Simulation summary

Within r²SCAN on r²SCAN+rVV10 geometries, a surface O atom (bonded to Si, and to Hf of the adsorbate; 0.3 Å below the adsorbate-free surface's top heavy atom) beside the adsorbed product of the step O-Hf(NEtMe)3* + Me2NNH2 → O-Hf(NEtMe)2(NHNMe2)* + HNEtMe (earlier: Hf(NEtMe)4 binds at O-H and loses NEtMe as HNEtMe) on OH-terminated α-cristobalite SiO2(101) bearing 4.9 single Si–OH groups per square nanometer (adsorbed at an areal density of 0.61/nm²) (remark: the product may have lower forms) is found to have a Bader effective charge of oxygen in the ground state of -1.49 e and a Bader charge of O with the core hole (hole charge included) of -0.84 e.
Within r²SCAN on r²SCAN+rVV10 geometries, a surface O atom (bonded to 2 Hf, and to Ti of the adsorbate; 0.1 Å above the adsorbate-free surface's top heavy atom) beside intact adsorbed TiCl4 on clean (-111) face of HfO2 in the monoclinic phase (adsorbed at an areal density of 0.76/nm²) is found to have a Bader effective charge of oxygen in the ground state of -1.14 e and a Bader charge of O with the core hole (hole charge included) of -0.73 e.